Calculated properties

According to RPBE ΔSCF on r²SCAN+rVV10 geometries, a Ta atom (bonded to 5 F) of gaseous tantalum pentafluoride (TaF5) (isolated molecule) (remark: its lab check passed, but lacked some of these elements; its calibration, in a metal, may not carry over; less sure for a transition metal in a compound) has a Ta 4f7/2 XPS binding energy on the vacuum scale with single-line experimental calibration of 35.33 eV.

According to PBEsol on r²SCAN geometries, interstitial Mo in TiTaN2 (titanium tantalum nitride) (I4_1/amd) (an ordered alloy) (remark: not checked against measurements) has a dissolution energy of Mo, referenced to bulk Mo of 8.97 eV.

At the LAK + Landauer transport level, B-decorated Σ5 (310)[001] symmetric tilt GB in face-centred cubic Cu (interstitial, 1.24 solute atoms per nm²) (remark: the same calculation in r2SCAN missed its lab check on pure metals' clean boundaries; may not be converged) shows an excess specific resistance relative to the clean boundary of 0.023 fΩ m², a RA of 0.180 fΩ m², an average electron reflection coefficient of 17.0 % and an area-normalised Landauer conductance, G/A of 0.9474 ×10¹⁵ S/m².

At the DD-PBE0 on HSE06 geometries level, Zr on Si's site in alpha-quartz SiO2 (P3221) (charge -1, spin 1/2, about C2 symmetry) (remark: a lower, rearranged state exists) shows a total oxygen spin population of 0.30 electrons, a total silicon spin population of 0.02 electrons and a total zirconium spin population of 0.68 electrons.

At the transition-state theory on r²SCAN+rVV10 level, the reaction Hf(OtBu)4 → Hf(OtBu)3* + OtBu* (Hf(OtBu)4 = tetrakis(tert-butoxo)hafnium) on amorphous HfO2 film surface with an areal OH density of 6.7/nm² (2.39 nm² cell, gas at 10 Pa) (remark: this method missed its lab check on sticking probabilities; a higher saddle may lie on the way; an approximate top, which may be no true saddle; one patch of a glass that a learned potential made; with estimated vibrations) shows a log10 of the prefactor of the reaction from the adsorbed state in s⁻¹ at 250 °C of 12.7 and a log10 of the surface reaction rate constant relative to the adsorbed state, k in s⁻¹, T = 250 °C of 3.3.

According to ωB97M-V/SMD//B3LYP-D4 with no outer waters, Ni(C4H5O6)(H2O)4⁺ (aq) (octahedral, triplet, ligand bound by 1 alcohol OH and 1 carboxyl O, protonated at alcohol O, carboxyl O and coordinated alcohol O; ligand, in any protonation state: L-tartrate) has a q_IAO(Ni) of 1.40 e, an intrinsic atomic orbital charge on the L-tartrate ligand of -0.78 e, an average IAO charge per water ligand of 0.09 e, a maximum hydrogen IAO charge of 0.437 e and a spin population on Ni of 1.78.

At the r²SCAN+rVV10 level, polar orthorhombic (Pca21) ZrO2 ((011) film at +1% biaxial strain) shows a mean Bader charge on Zr atoms of 2.69 e and a mean Bader charge on O atoms of -1.35 e.

According to harmonic transition-state theory on RPBE//rev-vdW-DF2, the reaction Ru(Cp)* → Ru(cyclo[CCHCHCHCH])* + H* on Ru(0001) precovered with 3.9 O per nm² (1.02 nm² cell) has a log10 kf(200 °C) in s⁻¹ of -1.0, a log10 kf(300 °C) in s⁻¹ of 1.3, a log10 kf(400 °C) in s⁻¹ of 2.9 and a log₁₀(k_−1/s⁻¹), reverse step, per site with θ = 1 for each reacting adsorbate, T = 300 °C of 13.1.